Relaxed structures from a DFT study of these cases:
- H2 adsorbed on a full inhibitor layer of trichloro(propyl)silane (bound by Si(nPr)Cl3 → SiC3H7Cl2* + Cl*; 1.7 per nm²) on bare TiN(100)
- the reaction C3H7Cl2Si* + H2 → C3H8Cl2Si + H* at a full inhibitor layer of trichloro(propyl)silane (bound by Si(nPr)Cl3 → SiC3H7Cl2* + Cl*; 1.7 per nm²) on bare TiN(100)

They can include metastable forms and reference structures, such as a clean host or a free molecule. Learned potentials proposed many of the starting structures, and made any amorphous part.

A slab (C9Cl9H21N80Si3Ti80), relaxed in r2SCAN+rVV10 with the first 80 atoms held:
202
Lattice="13.3585 0 0 0 13.3585 0 0 0 27.5" pbc="T T F"
N 0 0 6
N 6.679 0 6
Ti 4.676 0.668 6
Ti 11.355 0.668 6
N 2.672 1.336 6
N 9.351 1.336 6
Ti 0.668 2.004 6
Ti 7.347 2.004 6
N 5.343 2.672 6
N 12.023 2.672 6
Ti 3.34 3.34 6
Ti 10.019 3.34 6
N 1.336 4.008 6
N 8.015 4.008 6
Ti 6.011 4.676 6
Ti 12.691 4.676 6
N 4.008 5.343 6
N 10.687 5.343 6
Ti 2.004 6.011 6
Ti 8.683 6.011 6
N 0 6.679 6
N 6.679 6.679 6
Ti 4.676 7.347 6
Ti 11.355 7.347 6
N 2.672 8.015 6
N 9.351 8.015 6
Ti 0.668 8.683 6
Ti 7.347 8.683 6
N 5.343 9.351 6
N 12.023 9.351 6
Ti 3.34 10.019 6
Ti 10.019 10.019 6
N 1.336 10.687 6
N 8.015 10.687 6
Ti 6.011 11.355 6
Ti 12.691 11.355 6
N 4.008 12.023 6
N 10.687 12.023 6
Ti 2.004 12.691 6
Ti 8.683 12.691 6
Ti 0 0 8.112
Ti 6.679 0 8.112
N 4.676 0.668 8.112
N 11.355 0.668 8.112
Ti 2.672 1.336 8.112
Ti 9.351 1.336 8.112
N 0.668 2.004 8.112
N 7.347 2.004 8.112
Ti 5.343 2.672 8.112
Ti 12.023 2.672 8.112
N 3.34 3.34 8.112
N 10.019 3.34 8.112
Ti 1.336 4.008 8.112
Ti 8.015 4.008 8.112
N 6.011 4.676 8.112
N 12.691 4.676 8.112
Ti 4.008 5.343 8.112
Ti 10.687 5.343 8.112
N 2.004 6.011 8.112
N 8.683 6.011 8.112
Ti 0 6.679 8.112
Ti 6.679 6.679 8.112
N 4.676 7.347 8.112
N 11.355 7.347 8.112
Ti 2.672 8.015 8.112
Ti 9.351 8.015 8.112
N 0.668 8.683 8.112
N 7.347 8.683 8.112
Ti 5.343 9.351 8.112
Ti 12.023 9.351 8.112
N 3.34 10.019 8.112
N 10.019 10.019 8.112
Ti 1.336 10.687 8.112
Ti 8.015 10.687 8.112
N 6.011 11.355 8.112
N 12.691 11.355 8.112
Ti 4.008 12.023 8.112
Ti 10.687 12.023 8.112
N 2.004 12.691 8.112
N 8.683 12.691 8.112
N 6.676 0.001 10.247
Ti 4.65 0.699 10.217
Ti 11.34 0.657 10.236
Ti 0.695 1.997 10.222
Ti 7.353 2.018 10.238
N 5.349 2.672 10.223
N 12.024 2.667 10.246
Ti 3.353 3.32 10.228
Ti 10.008 3.351 10.233
N 1.333 4.013 10.247
Ti 5.999 4.658 10.229
Ti 12.655 4.685 10.22
Ti 2.024 6.021 10.239
Ti 8.712 5.983 10.23
N 6.684 6.679 10.248
Ti 4.66 7.358 10.236
Ti 11.356 7.352 10.225
N 2.664 8.013 10.231
N 9.348 8.017 10.249
Ti 0.665 8.691 10.241
Ti 7.343 8.703 10.239
N 5.343 9.349 10.249
Ti 3.335 9.989 10.23
Ti 10.039 10.034 10.236
Ti 6.015 11.338 10.232
Ti 12.682 11.334 10.236
N 4.009 12.021 10.241
N 10.693 12.024 10.226
Ti 2.003 12.697 10.225
Ti 8.705 12.676 10.223
N 2.669 1.334 10.266
N 9.349 1.337 10.252
N 8.01 4.009 10.255
N 4.009 5.34 10.255
N 10.687 5.345 10.269
N 0.004 6.678 10.25
N 12.026 9.347 10.273
N 1.336 10.688 10.256
N 8.022 10.687 10.254
N 13.355 13.354 10.252
Ti 12.014 2.677 12.236
Ti 1.343 4.003 12.237
Ti 6.679 6.693 12.234
Ti 9.354 8.016 12.245
Ti 4.008 12.034 12.232
Ti 6.676 13.355 12.232
Ti 0.007 0.011 12.253
N 4.682 0.657 12.341
N 11.368 0.678 12.345
Ti 9.337 1.334 12.317
N 0.65 2.01 12.338
N 7.345 1.992 12.34
Ti 5.34 2.642 12.327
N 3.328 3.341 12.312
N 10.018 3.333 12.341
Ti 8.015 4.018 12.327
N 6.015 4.693 12.281
N 12.704 4.667 12.331
Ti 4.01 5.351 12.32
N 8.677 6.022 12.34
Ti 13.356 6.671 12.253
N 4.687 7.339 12.339
N 11.354 7.339 12.293
Ti 2.673 7.992 12.34
N 0.663 8.677 12.338
Ti 5.354 9.359 12.32
N 3.351 10.034 12.277
N 10.015 10.013 12.31
Ti 1.332 10.689 12.317
Ti 8.001 10.688 12.321
Ti 10.713 12.019 12.329
N 2.004 12.688 12.321
N 8.666 12.698 12.279
N 1.998 5.999 12.377
N 7.355 8.679 12.382
N 6.006 11.369 12.358
N 12.7 11.358 12.365
Ti 2.663 1.331 12.468
Ti 10.688 5.344 12.496
Ti 12.026 9.343 12.49
Cl 2.613 1.329 14.799
Si 5.533 3.311 14.842
Cl 10.763 5.365 14.791
Si 2.918 8.713 14.848
Cl 11.879 9.203 14.796
Si 10.038 12.25 14.847
Cl 9.253 0.97 14.905
Cl 7.57 4.124 14.945
Cl 4.325 5.161 14.946
H 0.704 6.869 14.927
Cl 1.839 10.619 14.931
H 12.351 0.502 14.992
Cl 5.008 9.393 14.95
Cl 8.196 11.052 14.959
H 13.252 12.48 15.651
H 5.428 0.581 15.76
C 12.777 0.072 15.91
H 1.417 5.661 16
C 0.742 6.52 15.969
H 0.197 0.754 16.247
H 13.096 6.19 16.227
H 6.926 1.149 16.479
C 5.84 1.147 16.606
C 5.312 2.586 16.555
C 2.658 8.092 16.602
C 10.677 12.14 16.609
H 3.354 7.256 16.742
H 11.139 11.15 16.687
H 4.238 2.596 16.763
H 0.54 8.493 16.789
C 1.219 7.642 16.884
C 11.691 13.235 16.964
H 11.166 0.823 17.119
H 5.802 3.214 17.306
H 2.967 8.881 17.296
H 9.828 12.153 17.299
C 5.471 0.437 17.902
H 1.153 7.307 17.924
H 5.862 12.776 17.919
H 12.161 12.983 17.919
H 4.386 0.385 18.015
H 5.873 0.969 18.767

A slab (C6Cl7H15N80Si2Ti80), relaxed in r2SCAN+rVV10 with the first 80 atoms held:
190
Lattice="13.3585 0 0 0 13.3585 0 0 0 27.5" pbc="T T F"
N 0 0 6
N 6.679 0 6
Ti 4.676 0.668 6
Ti 11.355 0.668 6
N 2.672 1.336 6
N 9.351 1.336 6
Ti 0.668 2.004 6
Ti 7.347 2.004 6
N 5.343 2.672 6
N 12.023 2.672 6
Ti 3.34 3.34 6
Ti 10.019 3.34 6
N 1.336 4.008 6
N 8.015 4.008 6
Ti 6.011 4.676 6
Ti 12.691 4.676 6
N 4.008 5.343 6
N 10.687 5.343 6
Ti 2.004 6.011 6
Ti 8.683 6.011 6
N 0 6.679 6
N 6.679 6.679 6
Ti 4.676 7.347 6
Ti 11.355 7.347 6
N 2.672 8.015 6
N 9.351 8.015 6
Ti 0.668 8.683 6
Ti 7.347 8.683 6
N 5.343 9.351 6
N 12.023 9.351 6
Ti 3.34 10.019 6
Ti 10.019 10.019 6
N 1.336 10.687 6
N 8.015 10.687 6
Ti 6.011 11.355 6
Ti 12.691 11.355 6
N 4.008 12.023 6
N 10.687 12.023 6
Ti 2.004 12.691 6
Ti 8.683 12.691 6
Ti 0 0 8.112
Ti 6.679 0 8.112
N 4.676 0.668 8.112
N 11.355 0.668 8.112
Ti 2.672 1.336 8.112
Ti 9.351 1.336 8.112
N 0.668 2.004 8.112
N 7.347 2.004 8.112
Ti 5.343 2.672 8.112
Ti 12.023 2.672 8.112
N 3.34 3.34 8.112
N 10.019 3.34 8.112
Ti 1.336 4.008 8.112
Ti 8.015 4.008 8.112
N 6.011 4.676 8.112
N 12.691 4.676 8.112
Ti 4.008 5.343 8.112
Ti 10.687 5.343 8.112
N 2.004 6.011 8.112
N 8.683 6.011 8.112
Ti 0 6.679 8.112
Ti 6.679 6.679 8.112
N 4.676 7.347 8.112
N 11.355 7.347 8.112
Ti 2.672 8.015 8.112
Ti 9.351 8.015 8.112
N 0.668 8.683 8.112
N 7.347 8.683 8.112
Ti 5.343 9.351 8.112
Ti 12.023 9.351 8.112
N 3.34 10.019 8.112
N 10.019 10.019 8.112
Ti 1.336 10.687 8.112
Ti 8.015 10.687 8.112
N 6.011 11.355 8.112
N 12.691 11.355 8.112
Ti 4.008 12.023 8.112
Ti 10.687 12.023 8.112
N 2.004 12.691 8.112
N 8.683 12.691 8.112
Ti 4.674 0.673 10.217
Ti 11.336 0.652 10.238
Ti 0.688 1.996 10.222
Ti 7.354 1.967 10.229
N 5.349 2.673 10.243
N 12.023 2.666 10.246
Ti 3.329 3.311 10.213
Ti 10.015 3.348 10.225
N 1.329 4.013 10.243
N 8.012 4.001 10.245
Ti 6.013 4.678 10.224
Ti 12.659 4.684 10.223
N 4.008 5.339 10.243
Ti 2.012 6.028 10.228
Ti 8.718 6.003 10.217
N 6.687 6.683 10.242
Ti 11.36 7.349 10.227
Ti 4.664 7.367 10.225
N 2.665 8.016 10.225
N 9.351 8.023 10.248
Ti 0.664 8.692 10.241
Ti 7.338 8.7 10.243
Ti 3.337 9.992 10.235
Ti 10.04 10.038 10.236
Ti 12.689 11.335 10.234
Ti 6.028 11.371 10.236
N 4.008 12.018 10.247
N 10.687 12.024 10.229
Ti 2.006 12.705 10.231
Ti 8.676 12.684 10.237
N 6.675 13.357 10.226
N 2.673 1.332 10.264
N 9.351 1.334 10.256
N 10.689 5.344 10.267
N 0.003 6.679 10.251
N 12.025 9.348 10.273
N 5.346 9.36 10.253
N 1.34 10.691 10.259
N 8.021 10.686 10.263
N 13.355 13.354 10.253
Ti 5.341 2.67 12.241
Ti 12.012 2.679 12.236
Ti 1.343 4.002 12.233
Ti 8.016 4.015 12.238
Ti 4.014 5.341 12.231
Ti 6.68 6.684 12.232
Ti 9.355 8.015 12.246
Ti 4.009 12.033 12.244
Ti 0.012 0.013 12.257
N 4.67 0.673 12.293
N 11.369 0.676 12.338
Ti 9.335 1.329 12.329
N 0.656 2.01 12.341
N 10.013 3.329 12.324
N 3.345 3.356 12.325
N 12.701 4.668 12.344
N 8.669 6.015 12.331
Ti 13.354 6.669 12.256
N 4.686 7.331 12.343
N 11.352 7.333 12.299
Ti 2.677 7.988 12.332
N 0.666 8.675 12.336
Ti 5.353 9.352 12.319
N 3.354 10.033 12.282
N 10.02 10.012 12.309
Ti 1.334 10.688 12.318
Ti 8.006 10.693 12.336
N 6.005 11.359 12.349
Ti 10.727 12.015 12.33
N 2.007 12.692 12.335
N 8.662 12.7 12.292
Ti 6.652 0.007 12.45
N 7.339 2.016 12.351
N 6.012 4.677 12.381
N 2.006 5.997 12.368
N 7.355 8.677 12.382
N 12.701 11.358 12.366
Ti 2.672 1.339 12.483
Ti 10.681 5.341 12.488
Ti 12.027 9.342 12.492
H 6.453 0.066 14.162
Cl 2.751 1.401 14.788
Cl 10.616 5.302 14.792
H 0.695 6.866 14.813
Si 2.926 8.69 14.832
Cl 11.89 9.186 14.794
Si 10.068 12.264 14.841
H 12.411 0.495 14.881
Cl 9.327 0.995 14.915
Cl 5.01 9.367 14.954
Cl 1.844 10.579 14.954
Cl 8.295 10.992 14.976
H 13.306 12.446 15.498
C 12.87 0.051 15.777
H 1.388 5.589 15.819
C 0.724 6.459 15.833
H 0.323 0.711 16.082
H 13.073 6.126 16.073
C 2.658 7.978 16.549
H 3.344 7.126 16.639
H 11.224 11.162 16.646
C 10.777 12.159 16.576
C 1.214 7.525 16.806
H 0.544 8.387 16.755
C 11.825 13.239 16.877
H 11.326 0.837 17.048
H 2.977 8.715 17.294
H 9.957 12.195 17.3
H 1.142 7.137 17.827
H 12.333 12.984 17.812
